Computed values

Crystal  Symmetry  System  Functional  Remark  Result
Mg₄LaIr₂  P4₂/mnm  (1 0 0) facet, thickness t = 12.6 Å  DFT-HSE06  -  computed band gap E_g 0.00 eV
Cu₂GeS₃  Cmc2₁  (1 0 0) facet, thickness t = 11.0 Å  DFT-r2SCAN  -  ionization potential 5.10 eV
Hf₃Zr₃AuSb₂  P6̄2m  (101̄0) facet, thickness t = 20.0 Å  DFT-HSE06  -  electronic DOS in a window of about ±0.2 eV centered on the Fermi energy 0.665 states/eV per atom
YAu6Al  C2/m  (010) surface, 4.3 Å film  DFT-PBEsol  doubtful  electronic DOS in a window of about ±0.2 eV centered on the Fermi energy 0.357 states/eV per atom
CaC₄O₄  I4₁/amd  (1 1 0) facet, thickness t = 7.3 Å  rVV10  -  electron affinity 3.63 eV
AgHg₂AlTe₄  I4̄2m  -  DFT-r2SCAN  -  cell length a 6.471 Å; lattice constant c 12.62 Å
Co₃Ni₂O₈  C2/m  (1 0 0) facet, thickness t = 13.3 Å  r2SCAN+rVV10  -  vacuum work function 5.65 eV
Ta2W3Mo4  P-3m1  (11-20) surface, 4.5 Å film  DFT-HSE06  doubtful: it includes the strain energy of another functional's geometry  E_surf 3.28 J m-2
NbO  Pm-3m  Er substituting for Nb, 1 in 12  DFT-PBEsol  -  cell length a 4.218 Å; average nearest-neighbor distance at the 4-coordinate dopant site 2.199 Å; atomic volume change ΔΩ/Ω_0 1.970 %
Nb₆VPt  I4/mmm  -  DFT-r2SCAN  -  computed band gap E_g 0.00 eV
Mg₃ZnO₄  P4/nmm  (1 0 0) facet, thickness t = 7.5 Å  PBEsol+D3(BJ)  -  electron affinity 3.01 eV
AlN  F-43m  Co substituting for Al, 1 in 27  SCAN0  -  total spin magnetic moment of the cell 4 μ_B; largest single-site spin moment (m_max) 3.027 μ_B
Rb₄KH₅  R3̄m  substitutional Ca on the Rb site (site 2 of 2), 1 of 12 replaced  r2SCAN+D3(BJ)  -  energy of substitution 0.32 eV
CsCl-type NiAl  -  substitutional Sc on the Ni site, 1 of 16 replaced  DFT-r2SCAN  -  cell length a 2.901 Å; average nearest-neighbor distance at the 8-coordinate dopant site 2.675 Å; atomic volume change ΔΩ/Ω_0 3.930 %
ZrTi3Zn8  P3m1  neutral Ti vacancy (next to 4 Ti and 12 Zn), 36-atom cell  r2SCAN+D3(BJ)-ATM  -  electronic DOS in a window of about ±0.4 eV centered on the Fermi energy 0.469 states/eV per atom; spin polarisation of the electronic states near the Fermi level -3.35 %; total spin magnetic moment of the cell 13.84 μ_B; largest single-site spin moment (m_max) 1.461 μ_B
ZrTi₃Se₈  -  neutral missing Ti atom in a sheet, periodic cell with 36 atoms  DFT (LDA)  doubtful: the moment doesn't fit the electron count, so bands are partly filled on this k-mesh  total spin magnetic moment of the cell 1.5 μ_B; largest single-site spin moment (m_max) 0.458 μ_B
Bi₄S₅Se  C2/m  (0 1 0) facet, thickness t = 4.0 Å  DFT-r2SCAN  -  E_surf 0.18 J m-2
Cd₃S₂Se  Fdd2  substitutional Sb on the Se site, 1 of 4 replaced  ωB97X  -  computed widest band gap in the vicinity of the Fermi level 1.089 eV; computed energy gap between occupied and unoccupied states 0.000 eV
Ba2Ir3O9  I23  Fe substituting for Ir, 1 in 6  DFT-HSE06  doubtful: the cell isn't fully relaxed  energy of substitution -2.69 eV
Nb₄BSi  P4/mcc  (1 0 1) facet, thickness t = 5.7 Å  DFT-r2SCAN  -  electronic DOS in a window of about ±0.2 eV centered on the Fermi energy 0.782 states/eV per atom
NbWMo₂Si₂Ge₆  Imm2  -  WC  doubtful: it includes the strain energy of another functional's geometry  mixing enthalpy with respect to Amm2 WMoSiGe₃ and Amm2 NbMoSiGe₃ -1.392 meV/atom
AuCu₃  P6₃/mmc  substitutional Co on the Cu site, 1 of 18 replaced  r2SCAN+rVV10  -  spin polarisation of the electronic states near the Fermi level -6.86 %; largest single-site spin moment (m_max) 1.946 μ_B
CrMn₂Al  P4/mmm  (1 1 0) facet, thickness t = 8.0 Å  DFT-r2SCAN  doubtful  electronic DOS in a window of about ±0.2 eV centered on the Fermi energy 0.657 states/eV per atom; spin polarisation of the electronic states near the Fermi level -23.54 %; largest single-site spin moment (m_max) 3.109 μ_B
K4Cu2SbBi  Amm2  Se substituting for Sb, 1 in 4  DFT-PBEsol  doubtful  total spin magnetic moment of the cell 0.230 μ_B; largest single-site spin moment (m_max) 0.010 μ_B